| Crystal | Symmetry | Method | me* [m_e] |
|---|---|---|---|
| Ba(NO3)Cl | Pnma | r²SCAN | 3.30 |
| C₈H₁₇N₅O₅Zn | C2, #5 | r2SCAN+rVV10 | 17.00 |
| KNiRhS₃ | P2₁/m, #11 | r²SCAN | 8.90 |
| NaZr₂TiF₁₁ | C2/m, #12 | r2SCAN+U | 4.40 |